monoclinic HfO$_2$ (space group #14), Sc-for-Hf substitution paired with a Ta-for-Hf substitution, charge -1, spin 1/2, about C1 symmetry, nucleus: Hf with 7 O at 2.04 to 2.24 Å, 3.42 Å from the atom with the most spin by PBEsol on HSE06 geometries => local spin population from Voronoi analysis 0.013 electrons